Calculated properties

At the RPBE + harmonic transition-state theory on rescaled r2SCAN geometries and vibrations level, F_i diffusion in CW2 (#162) ([001] direction, where diffusivity is lowest) (remark: not checked against measurements; most of the impurity would be trapped at vacancies, so a measured diffusivity would be lower; reaching this path from the most stable site may cost more) shows a log₁₀ D (D in m²/s) at 100 °C of -37.7, a log₁₀ D (D in m²/s) at 400 °C of -23.9, a log₁₀ D (D in m²/s) at 800 °C of -17.6, a diffusion activation energy Q (from the slope of the Arrhenius plot at 400 °C) of 2.28 eV and a common logarithm of the diffusion frequency factor D₀ in m²/s at 400 °C of -6.9.
At the DFT (r2SCAN) level, Si (P63/mmc) (hexagonal-diamond structure, in tension along [10-10], other stresses relaxed) shows a lowest vibrational frequency of a small supercell strained 17.5% in tension (rigid translations removed, imaginary shown as negative) of 2.71 THz.
At the hybrid DFT (HSE06) level, Cu on the Si site in CN4Si2 (#41) (remark: less sure for a partly filled d or f shell; the host's gap may be too narrow; this method missed its lab check) shows a charge-state transition level (+/2+) referenced to the VBM of 0.70 eV, a charge-state transition level (+/2+) under the CBM of 5.08 eV, a charge-state transition level (-/+) referenced to the VBM of 1.37 eV, a charge-state transition level (-/+) under the CBM of 4.41 eV, a charge-state transition level (2-/-) referenced to the VBM of 2.07 eV and a charge-state transition level (2-/-) under the CBM of 3.71 eV.
According to HSE06+D3(BJ), a Se vacancy with added NH near the interface of amorphous HfO2 on monolayer WSe2 (1.6 Å into the monolayer WSe2 from interface 1) (remark: one site in one model; not checked against measurements) has a dissociation energy into the defect plus a free NH radical (positive if bound), charge 0 conserved of 6.72 eV, a dissociation energy into the defect plus a free NH radical (positive if bound), charge -1 conserved of 5.92 eV, a binding energy (positive if bound) relative to a free NH radical (Fermi level at the VBM of monolayer WSe2) of 6.72 eV and a binding energy (positive if bound) relative to a free NH radical (Fermi level at mid-gap of monolayer WSe2) of 6.72 eV.
At the LAK on r2SCAN geometries level, an O atom (bonded to 3 In and 1 Zn; 2.74 Å from the defect) at an O vacancy holding two H (charge 0; as two H on metals; the missing O was bonded to 3 In and 1 Zn; nearest metals In at 2.0 Å, In at 2.1 Å, In at 2.4 Å, Zn at 2.7 Å and In at 3.3 Å) in amorphous indium-zinc oxide (2:1 In:Zn) (remark: such values missed their lab check; a learned potential made the glass) shows a ¹⁷O C_Q of 1.92 MHz.
At the HSE06 on r2SCAN geometries level, a Ga atom (bonded to 4 O; 3.48 Å from the defect) at an O vacancy (charge +2; the missing O was bonded to 1 In and 3 Ga; nearest metals Ga at 1.8 Å, Ga at 2.3 Å, In at 2.8 Å, Ga at 3.2 Å and Ga at 3.5 Å) in amorphous indium-gallium oxide (1:2 In:Ga) (remark: such values missed their lab check; a learned potential made the glass) shows a C_Q(⁷¹Ga) of -13.3 MHz.
At the PBEsol ΔSCF on r2SCAN+rVV10 geometries level, a Br atom (bonded to 3 W of the surface; one of 2 alike) of reacted Br2 (split into 2 × Br (on W)) on clean W(110) surface (at a coverage of 0.88/nm²) (remark: its lab check passed, but had no case like this; other products may be lower) shows a Br 3d5/2 core-level binding energy (CLBE, Fermi-level reference, aligned to one measured peak) of 69.89 eV.
At the rev-vdW-DF2 level, the band of the antisymmetric deformation of CH3 bonded to N (the higher in wavenumber of 2 such; 2 modes per cell) at the reacting site after the step SiMe3(NMe2) → SiMe3* + NMe2* on clean Ag(111) surface (cell covering 1.2 square nanometres) (remark: not checked against measurements; the product may have lower forms) shows an infrared band strength per cell for out-of-plane polarisation of 2.8 km/mol.
At the DFT (r2SCAN) level, an In atom (bonded to 5 O at 2.09 to 2.23 Å) in amorphous 2:3:1 indium-gallium-zinc oxide (melt-quench model no. 7, without defects) (remark: such values missed their lab check, which had only other elements; a learned potential made the glass) shows a C_Q(¹¹⁵In) of 274 MHz and an EFG tensor asymmetry of 0.72.
According to detailed balance with unit sticking on rev-vdW-DF2, AlH(CH3)I adsorbed on Al/Cu-terminated η2-CuAl(001) (axes b < c < a) (remark: this method missed its lab check on binding energies) has a lg(k_des/s⁻¹) at T = 200 °C of -4.8, a lg(k_des/s⁻¹) at T = 300 °C of -0.9 and a lg(k_des/s⁻¹) at T = 400 °C of 1.8.
At the RPBE//rev-vdW-DF2 level, the reaction 1/2 [Cu(iPr-amd)]2(g) + 3 Al(C2H5)3(g) → CuAl2(s) + Al(iPr-amd)(C2H5)2(g) + 7/2 C2H4(g) + 7/2 C2H6(g) (iPr-amd: N,N'-diisopropylacetamidinate) (remark: this method missed its lab check, putting depositions too far uphill) shows a ZPE-uncorrected reaction energy (electronic energies only) of -2.50 eV, a ΔG_rxn (200 °C, each gas at 1 bar) of -5.24 eV, a ΔG_rxn (300 °C, each gas at 1 bar) of -5.78 eV and a ΔG_rxn (400 °C, each gas at 1 bar) of -6.31 eV.
According to ωB97M-V//ωB97X-D3(BJ), the gas-phase reaction Ru(acac)2(CO) + cyclo[NHSiH2NHSiH2] → RuH(cyclo[NSiH2NHSiH2])(acac)2(CO) (second reactant: a molecular model of a silazane ring of two Si; surface modeled: silicon nitride; acac: acetylacetonate) (remark: not checked against measurements; a structure keeps a stray imaginary mode) has an enthalpy of activation at 298 K (singlet pathway, from separated reactants) of 185.3 kJ/mol.
At the DFT (r2SCAN) level, an H atom (neighbours Zn at 1.63 Å (which has 4 O), In at 1.84 Å (4 O); nearest O at 2.54 and 2.59 Å) at an O vacancy with one H 2.6 Å away (charge -1; as H on metal; the missing O was bonded to 2 In and 1 Zn; the metals nearest to the vacant site are Zn at 1.7 Å, In at 1.7 Å, In at 1.9 Å, In at 3.2 Å and Zn at 3.7 Å) in amorphous indium-zinc oxide (1:2 In:Zn) (remark: such values missed their lab check, which had only other elements; a learned potential made the glass; metals trap two of the electrons, and in HSE06 such forms are almost never as stable as charge +1) shows a ²H C_Q of 0.058 MHz and an EFG tensor asymmetry of 0.51.
At the hybrid DFT (HSE06) level, Si on As's site next to interstitial Li in zinc-blende GaAs (F-43m) (in its lowest form at each charge) shows a ΔE^f (q = 0, hydrostatic, ΔV/V0 = -1.5%) of 42 meV, a ΔE^f (q = 0, hydrostatic, ΔV/V0 = +1.5%) of -41 meV, a ΔEf at -2% biaxial strain in the (001) plane, lowest-energy defect orientation, q = 0 of 70 meV, a ΔEf at +2% biaxial strain in the (001) plane, lowest-energy defect orientation, q = 0 of -58 meV, a formation energy at -1% strain under [110] uniaxial stress relative to the unstrained crystal, charge state 0, energetically most favourable orientation of 14 meV and a formation energy at +1% strain under [110] uniaxial stress relative to the unstrained crystal, charge state 0, energetically most favourable orientation of -17 meV.
According to hybrid DFT (HSE06), the As_Ga substitutional defect near the Al2O3/In0.5Ga0.5As(001) interface (cation-terminated In0.5Ga0.5As face) (6.5 Å from interface 1 toward the In0.5Ga0.5As bulk, top cation-terminated (001) In0.5Ga0.5As/Al2O3 boundary, bonds to 4 As) (remark: one site in one model; this method missed its lab check) has an optical (vertical) defect level for charge +1 → 0, referenced to the valence band edge of In0.5Ga0.5As of 0.59 eV, a Franck-Condon relaxation energy in charge state 0 after the vertical transition from +1 of 0.20 eV, an optical (vertical) defect level for charge 0 → +1, referenced to the valence band edge of In0.5Ga0.5As of 0.17 eV, a Franck-Condon relaxation energy in charge state +1 after the vertical transition from 0 of 0.23 eV and an offset ΔQ of the potential energy minima in the configuration coordinate diagram, +1/0 of 4.5 amu^½ Å.
At the LAK on r2SCAN geometries level, a Zn atom (bonded to 4 O; 3.79 Å from the defect) at interstitial H (charge -1; as a hydroxyl; nearest metals Ga at 2.4 Å, Zn at 2.4 Å, Zn at 2.8 Å, Zn at 3.0 Å and Zn at 3.1 Å) in amorphous gallium-zinc oxide (1:5 Ga:Zn) (remark: such values missed their lab check; a learned potential made the glass; metals trap two of the electrons, and in HSE06 such forms are almost never as stable as charge +1; includes a lasting rearrangement of the glass) shows a QCC C_Q for Zn-67 of 18.6 MHz.